DFT results

At the HSE12+SOC level, an Al₂AsBi(110) slab [I4̄2d] (4.3 Å thin film) (remark: doubtful: it includes the strain energy of another functional's geometry) shows a surface energy σ of 0.48 J/m2.

At the LDA level, the (001) surface of Ti2AlO5 [Cmcm] (9.7 Å film) (remark: doubtful: it includes the strain energy of another functional's geometry) shows a surface energy σ of 1.80 J/m2.

According to SevenNet-l3i5 (machine-learned potential), the (110) surface plane of Hf₂CuGa intermetallic [Fm3̄m] (9.2 Å thin film) has a surface energy σ of 1.24 J/m2.

According to r2SCAN, the (001) surface plane of Ta₂Mn intermetallic [I4/mmm] (19.3 Å thin film) has a surface energy σ of 3.35 J/m2.